First-principles data

gaseous IrI4 (name: iridium tetraiodide) was studied in CCSD(T)//ωB97X-D3(BJ) (remark: not checked against measurements; a ground state's spin is unsure; probably a little low, as the bonds to iodine come out too short), where its negative-ion vertical detachment energy equals 4.13 eV.
Within PBE0-D3(BJ)//ωB97X-D3(BJ), gaseous FeOCl (name: chlorooxoiron) (remark: not checked against measurements) is found to have a negative-ion vertical detachment energy of 2.65 eV.
Within ωB97M-V//ωB97X-D3(BJ), gaseous IrCp(CO) (name: carbonyl(cyclopentadienyl)iridium) (remark: not checked against measurements) is found to have a negative-ion vertical detachment energy of 1.76 eV.
Within B2GP-PLYP-D3(BJ)//ωB97X-D3(BJ), gaseous Ir(Me-amd)(cod) (name: (1,5-cyclooctadiene)(N,N'-dimethylacetamidinato)iridium) (remark: not checked against measurements; more diffuse functions might bind the anion more; the ion is at best metastable) is found to have a negative-ion vertical detachment energy of 0.22 eV.